Si(001)-(2×1)-Cl surface with SB steps (rebonded), reaction SiH3(g) + Cl* → SiH3Cl(g) (abstraction by a radical) at a surface Si atom that is rebonded to a step, 4.73 nm² cell by transition-state theory on r²SCAN+rVV10 (remark: this method missed its lab check on barriers; a barrierless path may exist) -> log10 of the rate in s⁻¹ per unoccupied site for gas-phase reactant at 1 Torr crossing the barrier at 800 °C 4.5, log10 of the rate in s⁻¹ per unoccupied site for gas-phase reactant at 1 Torr crossing the barrier at 1000 °C 4.3
hydroxylated (101) surface of α-cristobalite SiO2, 4.9 OH nm⁻², all single silanols, reaction O-SiMe3* + AlCl3 → O-AlCl2* + SiMe3Cl (inhibitor's displacement; following O-H* + SiMe3(NMe2) → O-SiMe3* + HNMe2; the grafted Si is bonded to one O of the surface), 1.63 nm² cell by transition-state theory on r²SCAN+rVV10 (remark: not checked against measurements; a higher saddle may lie on the way; other bonds change too) -> log10 of the rate in s⁻¹ per unoccupied site for gas-phase reactant at 1 Torr crossing the barrier at 400 °C 1.8, base-10 logarithm of the rate constant (s⁻¹) at 100 °C, with the adsorbed state as the initial state -6.0, base-10 logarithm of the rate constant (s⁻¹) at 200 °C, with the adsorbed state as the initial state -2.2, base-10 logarithm of the rate constant (s⁻¹) at 300 °C, with the adsorbed state as the initial state 0.3, base-10 logarithm of the rate constant (s⁻¹) at 400 °C, with the adsorbed state as the initial state 2.1